Calculated properties

Ti₄Co in #87, (100) surface, d_slab = 10.5 Å | HISS | calculated E_gap 0.0 eV
TaPd in #129, (110) surface, d_slab = 11.6 Å | r2SCAN | work function Φ 4.6 eV
NiAu₂, (001) film, ~13 Å thick, outermost Au replaced by Pd | PBEsol | density of states within about 0.2 eV of the Fermi energy 1.051 states/eV per atom | spin polarization near E_F -59.28 % | largest local magnetic moment (spin contribution) 0.639 Bohr magnetons
Ti2Cr2C3 in R-3m | r2SCAN (remark: doubtful: the cell is unstable against strain in DFT) | C11 389.2 GPa | C12 170.5 GPa | C13 122.2 GPa | C33 352.8 GPa | C44 -122.8 GPa
K2HgGeSe4 in I-42m | HISS (remark: doubtful) | hole effective mass (harmonic mean over directions) 1.078 m_e
RbKAg₂Te₂ in #164, (112̄0) surface, d_slab = 11.8 Å | HSE12s | calculated E_gap 2.0 eV
CsRbNa2Se2 in P4mm, neutral Rb vacancy, 24-atom cell, from the pure elements | r2SCAN | formation energy E_f 3.0 eV
Li₄Ti₅O₁₂ in #15, niobium at the titanium position (site 1 of 3), on 1 of 10 sublattice sites | HSE06 | calculated HOMO-LUMO gap 0.000 eV
La₂YSb₂ in #127 | r2SCAN | density of states within about 0.4 eV of the Fermi energy 0.827 states/eV per atom
Fe2Ir3Zn in P4/mmm, (110) surface, 7.6 Å film | LDA | work function Φ 4.8 eV
MgCd6ZnSe8 in P-42m, Te substituting for Se (next to 3 Cd and 1 Mg), 1 in 16 | SG4 | substitution energy E_sub 0.6 eV
YB6 in Pm-3m, Ta substituting for Y, 1 in 4 | PBEsol | a-axis lattice constant 4.075 Å | average of the 24 shortest interatomic distances from the doping site 3.041 Å | change in cell volume per atom -0.025 %
Ti₄Fe₂As₃ in #38 | r2SCAN | aggregate compressional wave velocity V_P 6.189 km/s | transverse wave speed c_T in a polycrystalline solid 3.484 km/s | elastic Debye temperature θ_D 471.8 K
AcTlI, neutral antisite thallium on the iodine sublattice in a sheet, 24-atom supercell | HSE06 | E_vac − E_CBM 3.5 eV
Sr₆S₅Se in #12, (010) surface, d_slab = 19.1 Å | PBEsol | IP 4.1 eV
ZrTaSi, (001) film, slab thickness of about 7 Å, indexed in the ordered cell, Zr atoms nearest the surface replaced with Ti | PBEsol | density of states within about 0.2 eV of the Fermi energy 0.771 states/eV per atom